DFT results

| formula | method | remark | result |
|---|---|---|---|
| film of ScSe (100) on FeGa3 (001) | r2SCAN+rVV10 | this method failed a lab check: work of separation | work of separation 1.32 J/m² |
| film of InAs (110) on As2Te3 (201) | r2SCAN+rVV10 | - | work of separation 0.293 J/m²; shortest distance across 3.03 Å; interface dipole 0.340 eV |